Simulation summary

crystal & system & method & remark & reacting H-C distance at the transition state [Å] & reacting In-O distance at the transition state [Å] & reacting O-H distance at the transition state [Å] & reacting In-C distance at the transition state [Å] \\
\hline
amorphous HfO2 with 6.7 OH per nm² & reaction O-H* + InMe3 → O-InMe2* + CH4 (InMe3 = trimethylindium) at a full inhibitor layer of aniline (bound by aniline + OH* → C6H6N* + H2O; 4.2 per nm²), 1.19 nm² cell & r²SCAN+rVV10 & one patch of a glass that a learned potential made & 1.46 & 3.30 & 1.22 & 2.39 \\